Simulation summary

## Si-I, interstitial osmium, charge -1, spin 1/2, about D2d symmetry, nucleus: Si with 4 Si at 2.35 to 2.36 Å, 4.48 Å from the atom with the most spin, mean of 4 alike
HSE06 results
remark: the isotropic part lacks core polarization
Fermi-contact hyperfine coupling a for silicon-29: 3.58 MHz
²⁹Si anisotropic HFCC A_aniso (A∥ = A_iso + 2A_aniso): -0.21 MHz